DFT results

the (110) Ir surface (Fm3̄m) (no reconstruction) was studied in LDA on rescaled PBEsol geometries (remark: not checked against measurements), where its γ_surf equals 3.5 J/m².
Within LDA on rescaled PBEsol geometries, the (223) TiN surface (Fm3̄m) (bulk-terminated steps on Ti-terminated (111) terraces, most stable edge termination in PBEsol at chemical potentials midway between the elemental limits, lowest-coordinated atom N (CN = 3), N excess of 1.3 per step period versus bulk plus terraces) (remark: not checked against measurements) is found to have a γ_surf (chemical potentials midway between the pure elements' limits) of 3.9 J/m².
Within GGA-PBEsol, the (202̄1) Co surface (P6₃/mmc) (vicinal, unreconstructed, terrace plane: (101̄0), terrace termination: short d_12, edge termination: 2nd lowest PBEsol energy, min. CN: 6 (Co)) (remark: not checked against measurements) is found to have a γ_surf of 3.1 J/m². Experiment gives Co (phase not stated) a mean surface energy of 2.282 J/m² (high temperature, printed temperature unit doubtful).
Within LDA on r2SCAN+rVV10 geometries, a free-standing (110) film of 4 cation layers cut from rutile (P42/mnm) GeO2 (2×1 cell, with 1 × (O replaced by 2 F) on each face per 36 Å² cell) (remark: not checked against measurements) is found to have a γ_surf (mean of both faces, relative to the crystal and free HF and H2O at 0 K) of 0.5 J/m², a relative energy with respect to bulk rutile (P42/mnm) and isolated HF and H₂O molecules at 0 K of 149.6 meV per cation, a ΔE_rxn per O exchanged for 2 F (clean-slab reference, HF consumed, H₂O formed, negative if favored) of -1.656 eV and an absolute vacuum-level difference between the two surfaces of 0.00 eV.
a free-standing Hf₀.₅Zr₀.₅O₂ slab (parent phase: tetragonal P42/nmc, orientation: (100), cation layers: 8) (hkl for a 3.6 × 3.6 × 5.2 Å cell, Hf/Zr planes alternating, 1 × (O → NH) per face per 37 Å²) was studied in r2SCAN on r2SCAN+rVV10 geometries (remark: not checked against measurements; it may have no barrier to the lower form; only metastable), where its γ_surf (mean of both faces, relative to the crystal and free NH3 and H2O at 0 K) equals 2.0 J/m² and its formation energy relative to bulk monoclinic P21/c and gas-phase NH₃ and H₂O at 0 K equals 703.6 meV per cation.
Within r2SCAN on r2SCAN+rVV10 geometries, a freestanding (111)-oriented cubic fluorite CeO₂ (Fm-3m) film 5 cation layers thick (NH₃ adsorbed on both faces, 3 per 51 Å² on each) (remark: not checked against measurements) is found to have a γ_surf (mean of both faces, relative to the crystal and free NH3 at 0 K) of 0.4 J/m², an energy relative to bulk fluorite (cubic, Fm-3m) and molecular NH₃ at 0 K of 120.9 meV per cation and a ΔE per adsorbed NH₃ with respect to the clean film (negative when adsorption is favored) of -0.491 eV.
a free-standing HfO₂ slab (parent phase: tetragonal P42/nmc, orientation: (101), cation layers: 5) (Miller indices based on a 3.6 × 3.6 × 5.2 Å unit cell, each surface carrying 4 extra O in peroxide form per 45 Å² cell) was studied in r2SCAN on r2SCAN+rVV10 geometries (remark: not checked against measurements; it may have no barrier to the lower form; only metastable), where its γ_surf (mean of both faces, relative to the crystal and free O2 at 0 K) equals 2.2 J/m² and its absolute vacuum-level difference between the two surfaces equals 0.01 eV.
a free-standing ZrO₂ slab (parent phase: antipolar orthorhombic Pbca, orientation: (100), cation layers: 6) (indexing cell 10.1 × 5.3 × 5.1 Å, biaxial strain: -3%, adsorbates: none) was studied in one-shot HSE06 on r2SCAN+rVV10 orbitals and geometries (remark: not checked against measurements; it may have no barrier to the lower form; only metastable), where its γ_surf (mean of both faces, relative to the equally strained crystal) equals 1.8 J/m² and its E_rel (ref. bulk m-phase, P21/c, at zero strain) equals 589.9 meV per cation.
an unsupported 10-cation-layer slab model of the rutile (P42/mnm) TiO₂ (001) surface (p(2×2), both faces with 2 O replaced by 2 Cl apiece, per 84 Å² cell) was studied in one-shot HSE06 on r2SCAN+rVV10 orbitals and geometries (remark: not checked against measurements), where its γ_surf (mean of both faces, relative to the crystal and free HCl and H2O at 0 K) equals 0.7 J/m², its ΔE_rxn per O exchanged for 2 Cl (clean-slab reference, HCl consumed, H₂O formed, negative if favored) equals -1.625 eV and its ionization potential change ΔI compared with the bare slab (bulk valence band top to vacuum level, both faces averaged) equals 2.17 eV.